First-principles data

Crystal  Symmetry  System  expt.  Method  Remark  Result
Mg3Cd5Te8  Amm2  Amm2 order with 54% unlike pairs  -  DFT-LDA  -  electron effective mass m* 0.10 m₀
Ir2ZnB2  I4/mmm  -3.6% biaxial strain parallel to (001), zero out-of-plane strain  -  DFT (PBE)  -  avg. NN distance r_NN 2.186 Å; minimum first-shell distance around Ir 2.128 Å; distance from Ir to its farthest first-shell neighbor 2.128 Å
Sn2Si3CGe4  R3m  +1.5% (0001) biaxial strain  -  DFT (PBE)  -  unit-cell parameter a 4.024 Å; cell length c 48.81 Å; density 4.542 g/cc; avg. NN distance r_NN 2.380 Å; minimum first-shell distance around C 2.210 Å; distance from C to its farthest first-shell neighbor 2.405 Å
MnAuP  P-62m  -  -  SevenNet-l3i5 (machine-learned potential)  doubtful: it relaxed to a cell whose proportions differ from the given one's by over 8%  enthalpy of formation 0.1 eV/atom
TlBr  -  two-dimensional structure, strained +0.8% along both in-plane axes  -  DFT (PBE)  -  lowest zone-centre optic mode frequency (negative when imaginary) 23.14 cm⁻¹
PbSi2N4  Cc  -  -  GFN1-xTB (tight binding)  doubtful  hole effective mass (harmonic mean over directions) 3.273 m₀
InGaNAs  P3m1  -  -  PET-MAD-S 1.6+D3(BJ) (machine-learned potential)  -  Voigt–Reuss–Hill shear modulus 40.14 GPa; Young's modulus (Voigt–Reuss–Hill average) 105.3 GPa; C11 143.6 GPa; C12 61.84 GPa; C13 64.51 GPa; C33 175.9 GPa
YCl3  -  sheet, on the lattice of InCl3  -  PBE0@PBE  -  ionization potential (IP) 9.6 eV
Ca2Sb  I4/mmm  -  a = 4.69, c = 16.39 Å (tetragonal); Ca2Sb (I4mm): density = 3.65 g/cm³ (single crystal)  DFT (PBEsol)  -  density 3.665 g/cc; avg. NN distance r_NN 3.170 Å; unit-cell parameter a 4.701 Å; cell length c 16.56 Å; first-shell ⟨d⟩ at the Ca site 3.306 Å
8H-SiC  -  -  SiC (cubic, F-43m): smallest direct gap = 6.0 eV (300 K)  PBE+D3(BJ)  -  calculated minimum direct band gap 2.861 eV
AlHf2VO8  I-4  -  -  r2SCAN meta-GGA  doubtful: it includes the strain energy of another functional's geometry  enthalpy of formation -3.4 eV/atom
NbCrSe2  P-6m2  -1% (10-10) biaxial strain  -  DFT (PBEsol)  not the ground state  atomic volume 20 Å³/atom